Computed values

1. Ag$_6$Au$_2$Zn (C2/m, No. 12): r2SCAN Au–Zn nearest-neighbor distance 2.63 Å, shortest Ag–Ag distance 2.77 Å, Ag–Zn nearest-neighbor distance 2.79 Å
2. PdAuZnAl (F-43m): r2SCAN average Bader charge of Pd -0.96 e, average Bader charge of Au -1.42 e, average Bader charge of Zn 0.54 e, average Bader charge of Al 1.84 e
3. MnPdAu$_2$ (P4/mmm, No. 123): r2SCAN Fermi-level density of states 0.21 per eV per atom
4. Ba2Tb2Co4O11 (P2): r2SCAN+U volume-normalised absorption cross-section of a small spherical particle in water over 400–700 nm 15 μm²/μm³, volume-normalised absorption cross-section of a small spherical particle in water over 700–1350 nm 8.1 μm²/μm³
5. Hf$_3$Zr$_2$As$_2$ (C2/m, No. 12): r2SCAN Hf–As nearest-neighbor distance 2.68 Å, Zr–As nearest-neighbor distance 2.81 Å
6. K$_{10}$O$_3$Br$_4$ (I4/mmm, No. 139): r2SCAN+rVV10 m$_e$* in the ab plane 0.41 m_e, electron effective mass along [001] 0.47 m_e
7. V$_2$Fe$_3$Pt$_4$ (C2/m, No. 12): r2SCAN V 3d orbital occupancy per atom 3.9, DOS-weighted average of E − E$_F$ over occupied V 3d states -2.05 eV, Fe 3d orbital occupancy per atom 6.6, DOS-weighted average of E − E$_F$ over occupied Fe 3d states -3.30 eV, Pt 5d orbital occupancy per atom 9.0, DOS-weighted average of E − E$_F$ over occupied Pt 5d states -4.03 eV
8. LaY$_2$ScTe$_4$ (P2/m, No. 10): r2SCAN+rVV10 mean atomic volume 29.3 A^3/atom